Relaxed structures from a DFT study of the gas-phase ligand exchange Ga(C2H5)3 + Ga(CH3)3 → Ga(C2H5)2(CH3) + Ga(C2H5)(CH3)2

They can include metastable forms and fragments. Learned potentials proposed many of the starting structures.

The products' complex (9 C, 2 Ga and 24 H atoms, singlet), relaxed in ωB97X-D3(BJ):
35
pbc="F F F"
Ga 0.963 -0.149 0.841
C 1.268 1.729 1.399
H 2.13 1.746 2.09
H 1.583 2.308 0.515
C 0.06 2.405 2.056
H 0.27 3.447 2.351
H -0.808 2.43 1.377
H -0.261 1.873 2.968
C -0.929 1.734 -1.707
H -0.277 2.419 -1.141
H -0.665 1.877 -2.77
C -2.401 2.102 -1.487
H -2.634 3.129 -1.816
H -2.68 2.04 -0.421
H -3.079 1.425 -2.035
C 1.72 -1.755 1.705
H 2.819 -1.658 1.669
H 1.459 -1.719 2.778
C 1.291 -3.097 1.104
H 1.545 -3.166 0.034
H 1.771 -3.954 1.606
H 0.202 -3.249 1.181
Ga -0.493 -0.136 -1.237
C -1.18 -0.539 0.806
H -1.122 -0.142 1.835
H -1.351 -1.621 0.872
H -2.106 -0.074 0.427
C -1.113 -1.741 -2.191
H -2.213 -1.796 -2.204
H -0.734 -2.656 -1.709
H -0.769 -1.74 -3.237
C 1.672 -0.352 -1.232
H 2.562 0.135 -0.797
H 1.92 -1.405 -1.42
H 1.583 0.153 -2.211

An intermediate (9 C, 2 Ga and 24 H atoms, singlet), relaxed in ωB97X-D3(BJ):
35
pbc="F F F"
Ga -0.347 0.629 0.51
C 0.719 -1.19 0.495
H 0.589 -2.082 -0.142
H 1.797 -0.974 0.504
C 0.283 -1.62 1.914
H -0.761 -1.958 1.937
H 0.908 -2.449 2.283
H 0.38 -0.8 2.646
C -2.333 0.555 0.519
H -2.664 0.64 -0.53
H -2.676 1.483 1.011
C -3.014 -0.653 1.17
H -4.114 -0.594 1.101
H -2.763 -0.74 2.24
H -2.712 -1.598 0.689
C 0.698 1.9 1.607
H 0.343 1.84 2.651
H 0.431 2.916 1.268
C 2.217 1.706 1.556
H 2.516 0.737 1.986
H 2.595 1.722 0.519
H 2.762 2.487 2.112
Ga 0.393 -0.441 -1.707
C 2.251 -0.677 -2.306
H 2.361 -0.371 -3.359
H 2.566 -1.729 -2.231
H 2.945 -0.068 -1.706
C -1.163 -1.431 -2.396
H -0.924 -2.498 -2.527
H -2.031 -1.355 -1.725
H -1.467 -1.038 -3.38
C 0.073 1.626 -1.544
H -0.091 1.624 -2.639
H -0.772 2.225 -1.169
H 1.005 2.175 -1.359
